compound & space group & theory & computed widest gap near the Fermi level [eV] & computed gap between filled and empty levels [eV] & experimental value \\
\hline
rhombohedral CuI (copper monoiodide) & R3m, No. 160 & rSCAN & 1.806 & 1.806 & CuI (γ, zincblende, F-43m): band gap = 3.12 eV (0 K, direct) \\